DFT results

| crystal | space group | theory | softest optical mode frequency at q = 0 (negative if unstable) [1/cm] |
|---|---|---|---|
| GaAl2PAs2 | Immm | GFN1-xTB (tight binding) | 103.0 |